First-principles data

Within PBE0-D3(BJ)//ωB97X-D3(BJ), H atom loss from gaseous TaHF4 to form TaF4 (remark: not checked against measurements) is found to have a bond dissociation energy at 0 K of 2.81 eV.
The recoil ejection of N from the surface of rearranged form of amorphous Si3N4 with F and NH (kick along the outward normal to the N atom, which has 3 N-Si bonds to the surface and lies 1.35 Å below the highest atom, 1.16 nm² cell at 0 K) was studied in HSE06 on r2SCAN geometries (remark: not checked against measurements; a learned potential made the glass), where its frozen-atom removal energy (to take neutral N far away with every atom frozen) equals 9.60 eV.
Within PBE0-D3(BJ)//ωB97X-D3(BJ), GeH4 + HCl → GeH3Cl + H2 (gas-phase protonolysis) (remark: the same calculation in ωB97M-V missed its lab check on activation energies) is found to have an activation enthalpy at 298 K (from separated reactants, singlet path) of 153.7 kJ/mol.
Within transition-state theory on ωB97M-V//r2SCAN+rVV10, the reaction O-H* + MoO2Cl2 → O-MoO2Cl* + HCl at a full inhibitor layer of hexamethyldisilazane (bound by SiMe3(NHSiMe3) + H* → SiC3H9* + SiC3H11N; 2.7 per nm²), less one molecule per cell, on amorphous Al2O3 with 7.2 OH per nm² (1.11 nm² cell, gas at 10 Pa) (remark: not checked against measurements; one patch of a glass that a learned potential made; the slab has a lower form; with estimated vibrations) is found to have a Arrhenius activation energy of the reaction from the adsorbed state (400 °C) of 1.31 eV, a log10 of the rate constant of the reaction from the adsorbed state in s⁻¹ (400 °C) of 3.4, a log10 of the reverse rate constant in s⁻¹ (400 °C) of 7.5, a Arrhenius activation energy of desorption of the gaseous product (400 °C) of 0.34 eV, a log10 of the rate constant of desorption of the gaseous product in s⁻¹ (400 °C) of 13.0 and a log10 of the reaction probability per collision (400 °C) of -5.0.
The reaction N-AlMeCl* + NH2 → N-AlCl(CH2)* + NH3 (hydrogen abstraction by a radical; following N-H* + AlMe2Cl → N-AlMeCl* + CH4; the grafted Al is bonded to one N and one NH2 of the surface) on AlN (10-10) facet with one Al–NH2 bond per top Al and one N–H bond per top N (cell area 0.93 nm²) was studied in HSE06-D3(BJ)//r2SCAN+rVV10 (remark: not checked against measurements; no other adsorption site was searched), where its adsorption energy before reaction (negative if bound) equals -0.21 eV.
Within r2SCAN+rVV10, the pristine monoclinic ZrO2(-111) slab after adding 1.5 HF per nm² as adsorbate (1.33 nm² supercell) is found to have a highest occupied level of the slab (relative to vacuum) of -6.62 eV and a lowest unoccupied level of the slab (relative to vacuum) of -2.52 eV.
Within LAK ΔSCF on r2SCAN geometries, the mean line of the regular Hf atoms 3 to 5.5 Å from the metal in the monoclinic HfO2(010) in a stack of m-HfO2(010) between two W(110) contacts (5.6 extra O/nm²) (remark: one small model of the interface; the oxide's binding energies are probably too high) is found to have a difference of the Hf 4f binding energy from that of gaseous HfF4 (the solid's counted from the Fermi level, and the gas's from the vacuum level) of -8.29 eV.
Within r2SCAN+rVV10, the band of the antisymmetric deformation of CH3 bonded to Si (6 modes per cell) at the reacting site after the step O-H* + SiMe3(NMe2) → O-SiMe3* + HNMe2 on HfO2(-111) (monoclinic, hydroxylated, terminal OH 2.3/nm², bridging OH 2.3/nm²) (1.3 nm² surface cell) (remark: such values missed their lab check in r2SCAN+rVV10; the product may have lower forms) is found to have a harmonic wavenumber (intensity-weighted mean) of 1444 cm-1 and a harmonic wavenumber with D in place of H of 1043 cm-1.
wurtzite AlN alloyed with Mg and Hf at 16.7% and 16.7% of the cation sites, respectively ((0001)-oriented film at -2% biaxial strain, single Al32Mg8Hf8N48 special quasirandom structure) was studied in r2SCAN+rVV10, where its effective coordination number of Al equals 3.9, its mean bond length of Al equals 1.887 Å, its effective coordination number of Mg equals 3.9, its mean bond length of Mg equals 2.040 Å, its effective coordination number of Hf equals 3.9 and its mean bond length of Hf equals 2.027 Å.
Within LC-ωPBE-D3(BJ)/SMD//B3LYP-D4 with no outer waters and a literature proton hydration energy, the aqueous equilibrium [Co(NH3)4(H2O)2]³⁺ ⇌ [Co(NH3)4(OH)(H2O)]²⁺ + H⁺ (remark: the same calculation in ωB97M-V/SMD missed its lab check; the method's mean absolute error on like measurements is 4.1 log units) is found to have a pKa at 25 °C of 2.9.
A C atom (in C4F4; bonded to C and F, and to 3 Mo of the surface) of reacted hexafluorobutadiene (split into C4F4 (on Mo) and 2 × F (on Mo)) on bare (110)-oriented molybdenum surface (at a coverage of 0.89/nm²) was studied in PBEsol ΔSCF on r2SCAN+rVV10 geometries (remark: its lab check passed, but had no case like this; other products may be lower), where its core-level C 1s binding energy (from the Fermi level, calibrated to one measured line) equals 285.47 eV.
the gas-phase reaction Zr(NMe2)3(OiPr) → Zr(NMe2)3(OH) + propene was studied in transition-state theory on r2SCAN-D4//PBE0-D3(BJ) (remark: not checked against measurements), where its log10 of the high-pressure rate constant in s⁻¹ (200 °C) equals -14.3, its log10 of the high-pressure rate constant in s⁻¹ (300 °C) equals -9.5 and its log10 of the high-pressure rate constant in s⁻¹ (400 °C) equals -6.0.
Within RPBE on r2SCAN+rVV10 geometries, Cr adatom on free-standing 1H-WS2 monolayer with a WS_3 vacancy cut from the upper face, one W removed with three of its S neighbours (remark: the same calculation in r2SCAN+rVV10 missed its lab check) is found to have a binding energy (at its deepest site, against the free atom, positive if bound) of 4.46 eV, an energy relative to the free atom (at the transition state for passing through) of -4.23 eV, an energy relative to an adatom on the pristine sheet (at its deepest site) of -3.91 eV and an energy relative to an adatom on the pristine sheet (at the transition state for passing through) of -3.69 eV.
gaseous TaCl4(SMe)⁺ (doublet, cation of: tetrachloro(methanethiolato)tantalum) was studied in ωB97X-D3(BJ), where its Hirshfeld charge on the Ta atom equals 0.64 e, its least positive Hirshfeld charge on one Cl atom equals 0.00 e, its most positive Hirshfeld charge on one Cl atom equals 0.01 e, its Hirshfeld charge on the methanethiolato ligand equals 0.36 e, its Hirshfeld spin population on the Ta atom equals 0.01 and its lowest Hirshfeld spin population on one Cl atom equals 0.01.
Within DFT-HSE06, H on the O site of o-Hf0.5Zr0.5O2 sandwiched between TiN(111) electrodes having 5.6 more O per nm² (interface #1, 1.9 Å from the electrode's outermost atomic layer, first shell of 2 Hf and 3 Ti, 6.3×10¹³/cm²) (remark: one site in one model; run without spin; not checked against measurements) is found to have a formation energy at the electrode's Fermi level (against H2 molecules and O2 molecules) of 5.00 eV.
three-coordinated Si defect (2 × N, 1 × O neighbors) near the interface of Si(001) with Si4O5N2 (4.1 Å into the amorphous Si4O5N2 from interface 1, total charge 0, reaction: Si• + NH3 → Si-NH2 + H) was studied in DFT-r2SCAN (remark: one path at one site in one model; the bonds that change differ from those named; not checked against measurements), where its reverse barrier equals 0.14 eV.